gallium mononitride, Mn replacing Ga next to a vacancy on the N sublattice, charge +3, spin 2, about Cs symmetry, nucleus: Ga with 4 N at 1.94 to 1.97 Å, 3.34 Å from the atom with the most spin by HSE (remark: the isotropic part lacks core polarization) -> ⁶⁹Ga A-tensor eigenvalue of least magnitude 18.0 MHz, ⁶⁹Ga A-tensor eigenvalue of intermediate magnitude 18.2 MHz, gallium-69 hyperfine parameter along the principal axis of strongest coupling 21.2 MHz
monoclinic gallium sesquioxide, Ag replacing Ga, charge 0, spin 1, on the Ga site with 6 O at a mean 2.00 Å, about Cs symmetry, nucleus: Ga with 6 O at 1.93 to 2.09 Å, 3.13 Å from the atom with the most spin, mean of 2 alike by HSE (remark: the isotropic part lacks core polarization) -> ⁶⁹Ga A-tensor eigenvalue of least magnitude -15.0 MHz, ⁶⁹Ga A-tensor eigenvalue of intermediate magnitude -15.4 MHz, gallium-69 hyperfine parameter along the principal axis of strongest coupling -15.7 MHz